- wolframite-type MgMoO4, Mo-site Fe, sublattice concentration 1/4: MS0 net spin moment of the cell 2 μB, largest spin moment on one atom 1.803 μB
- ordered BeCl1.5I0.5 [Cm, No. 8], Be-site Ga, sublattice concentration 1/12: PBEsol+D3(BJ) net spin moment of the cell 1 μB, largest spin moment on one atom 0.288 μB
- Cu2ZnSnSe4 [I-42m, No. 121], Sn-site Li, sublattice concentration 1/4: DFT-r2SCAN (remark: doubtful: the moment doesn't fit the electron count, so bands are partly filled on this k-mesh) net spin moment of the cell 1.59 μB, largest spin moment on one atom 0.092 μB
- RbFeS2O8 [P-3], neutral O vacancy (4-fold site), 36-atom cell: r²SCAN+rVV10 (remark: not the ground state) net spin moment of the cell 15 μB, largest spin moment on one atom 4.093 μB
- HfGe3Si2N8 [C2/m, No. 12], N-site C (next to 1 Ge, 1 Hf and 2 Si), sublattice concentration 1/16: MN15-L net spin moment of the cell 1 μB, largest spin moment on one atom 0.365 μB
- In2Ge2O7 [Fd-3m, No. 227], In-site Sr, sublattice concentration 1/8: r²SCAN+rVV10 net spin moment of the cell 1 μB, largest spin moment on one atom 0.074 μB
- NaBiHf2O6 [R3], N substituting for O (2-fold site), 1 in 18: HLE16 net spin moment of the cell 1.008 μB
- SrWO4 [C2/c, No. 15], Sr-site Ti, sublattice concentration 1/4: TASK net spin moment of the cell 2 μB, largest spin moment on one atom 1.326 μB
- Mg3Cd3Zn2S8 [P-4, No. 81], neutral Zn-site vacancy (site 2 of 2), 32-atom supercell: MS2 net spin moment of the cell 2 μB, largest spin moment on one atom 0.299 μB
- NiZn2O4 [Imma, No. 74], neutral O-site vacancy (next to 2 Ni and 2 Zn), 28-atom supercell: HSE12 net spin moment of the cell 2 μB, largest spin moment on one atom 0.843 μB
- Zr3GeO8 [I-42m, No. 121], Zr-site Re (4-fold site), 8.33% Re-doped: DFT-r2SCAN net spin moment of the cell 1 μB
- Y2ZnMnO6 [C2/m], Sb substituting for Mn, 1 in 4: DFT-r2SCAN net spin moment of the cell 10 μB, largest spin moment on one atom 3.399 μB
- BaBOF3 [P21/c, No. 14], F-site Se (site 2 of 3), sublattice concentration 1/24: DFT-r2SCAN (remark: doubtful: the cell isn't fully relaxed) net spin moment of the cell 1 μB, largest spin moment on one atom 0.744 μB
- Rb2LiInF6 [Fm-3m, No. 225], Rb-site Sr, sublattice concentration 1/8: DFT-PBEsol (remark: doubtful) net spin moment of the cell 0.340 μB, largest spin moment on one atom 0.015 μB
- tetragonal ZrO2, Zr-site Zn, sublattice concentration 1/8: DFT-PBEsol net spin moment of the cell 2 μB, largest spin moment on one atom 0.224 μB
- Li7AuN2 [Cmmm, No. 65], neutral Au-site vacancy, 40-atom supercell: DFT-r2SCAN (remark: doubtful: the moment doesn't fit the electron count, so bands are partly filled on this k-mesh) net spin moment of the cell 0.852 μB, largest spin moment on one atom 0.020 μB
- Sr2B2S5 [P1], Ag substituting for Sr (8-fold site), 1 in 8: DFT-r2SCAN net spin moment of the cell 1 μB, largest spin moment on one atom 0.217 μB
- Ga3Al4As6Sb [Imm2, No. 44], neutral Ga-site vacancy (site 2 of 3), 28-atom supercell: vdW-DF-cx (remark: doubtful) net spin moment of the cell 0.002 μB, largest spin moment on one atom 0.000 μB
- cubic Y2O3 [Ia-3], P substituting for O, 1 in 24: vdW-DF-C09 net spin moment of the cell 1 μB, largest spin moment on one atom 0.509 μB
- GdNbO4 [C2/c], H substituting for O (4-fold site), 12.5% H: DFT-r2SCAN net spin moment of the cell 15 μB, largest spin moment on one atom 6.930 μB
- Cd2SnBr6 [C2/m, No. 12], neutral Br-site vacancy (next to 1 Cd and 2 Sn), 36-atom supercell: DFT-r2SCAN net spin moment of the cell 1 μB, largest spin moment on one atom 0.177 μB
- W3VS7Se [P3m1, No. 156], neutral W-site vacancy (site 3 of 3), 36-atom supercell: HISS net spin moment of the cell 4.054 μB, largest spin moment on one atom 1.189 μB
- Cs4CdZnPb2 [C2/m, No. 12], neutral Zn-site vacancy, 32-atom supercell: DFT-r2SCAN net spin moment of the cell 0.000 μB, largest spin moment on one atom 0.000 μB
- Ba4Ta2O9 [P63/m, No. 176], Ta-site Re, sublattice concentration 1/4: DFT-PBEsol net spin moment of the cell 2 μB, largest spin moment on one atom 0.850 μB
- FePO4 [C2, No. 5], P-site Si, sublattice concentration 1/4: DFT-PBEsol (remark: doubtful) net spin moment of the cell 0.006 μB, largest spin moment on one atom 3.607 μB
- MgAu2O4 [C2/c, No. 15], neutral Mg on the Au site, 28-atom supercell: DFT-PBEsol (remark: doubtful: it relaxed to a cell whose proportions differ from the given one's by over 8%) net spin moment of the cell 0.602 μB, largest spin moment on one atom 0.057 μB
- YAgTe2O8 [I-4], V substituting for Te (site 1 of 2), 1 in 8: DD-r²SCANH net spin moment of the cell 1 μB
- ordered InP0.625As0.375 [P3m1, No. 156], neutral In-site vacancy (site 6 of 8), 48-atom supercell: vdW-DF-cx (remark: doubtful: the moment doesn't fit the electron count, so bands are partly filled on this k-mesh) net spin moment of the cell 0.523 μB, largest spin moment on one atom 0.141 μB
- Rh2Pd13 [P-1, No. 2], Rh-site Ag, sublattice concentration 1/4: DFT-r2SCAN (remark: doubtful: a missing or small moment may come from starting with too little spin, or none) net spin moment of the cell 0.006 μB, largest spin moment on one atom 0.009 μB
- wurtz-stannite Ag2CdSiS4, Cd-site W, sublattice concentration 1/4: DFT-PBEsol net spin moment of the cell 1.926 μB, largest spin moment on one atom 0.785 μB
- BiNiF6 [R-3, No. 148], Ni-site Cd, sublattice concentration 1/4: r²SCAN+rVV10 (remark: doubtful: the cells may differ in a second way, such as a distortion that only some of them made, so their differences needn't come from the stated change) net spin moment of the cell 2.002 μB, largest spin moment on one atom 0.853 μB
- melilite-type K2CoV2O7, neutral Cu interstitial, 24-atom supercell: DFT-PBEsol net spin moment of the cell 5 μB, largest spin moment on one atom 2.254 μB